Simulation summary

Formula & Symmetry & System & Method & Remark & Absolute Seebeck coefficient S(T = 300 K) at doping level N = 1e+21 cm⁻³ [μV/K] \\
\hline
(NH₄)₂SrFe(CN)₆·2H₂O & C2/c, no. 15 & electrons as charge carriers & r2SCAN with spin–orbit coupling & The electrons are so heavy that they may hop rather than move in bands, which the calculation assumes & -113 \\
Na₂CaP₄O₁₂ & P4/nbm, no. 125 & holes & r2SCAN with spin–orbit coupling & - & 47 \\
rhombohedral bismuth selenide & R-3m, no. 166 & holes & HSE06 with spin–orbit coupling & - & 39 \\
β-potassium ditelluride & P6₃/mmc, no. 194 & holes & r2SCAN with spin–orbit coupling & The undoped crystal's own electrons and holes change the coefficient by 10 μV/K or more up to 10¹⁹ per cm³ at 900 K, and the second set's often at heavier doping and lower temperature too. Those values hang on the gap, and on giving electrons and holes the same relaxation time. r2SCAN usually makes a gap too narrow. HSE06 gives these bands a gap of 1.19 eV & 34 \\